Simulation summary

* triclinic Ni$_{2}$P$_{3}$S in P-1: r2SCAN meta-GGA calculated bandgap energy 0.37 eV
* CdGa2Ge2Te2Cl2 in P-3m1: G0W0 with spin-orbit coupling calculated bandgap energy 1.58 eV